First-principles data

CoTa3 (#63), on the lattice of Ta3Rh / PBEsol / average DOS within approximately ±0.2 eV of the Fermi level 0.929 states/eV per atom / degree of spin polarisation around E_F 23.45 % / largest atomic spin magnetic moment 1.006 μ_B
WIr2Co (Amm2) / MS-B86bl / average DOS within approximately ±0.2 eV of the Fermi level 0.501 states/eV per atom / degree of spin polarisation around E_F 14.83 % / largest atomic spin magnetic moment 1.289 μ_B